Calculated properties

1. NiS(02-21)/InSb(110) interface: r2SCAN+rVV10 with HSE06 band edges (remark: this method failed a lab check: a barrier's change between two metals on one substrate) electron injection barrier -0.121 eV, hole injection barrier 0.210 eV
2. Ir(111)/BaTiF6(11-20) interface: r2SCAN+rVV10 with HSE06 band edges (remark: this method failed a lab check: a barrier's change between two metals on one substrate) electron injection barrier 0.843 eV, hole injection barrier 5.80 eV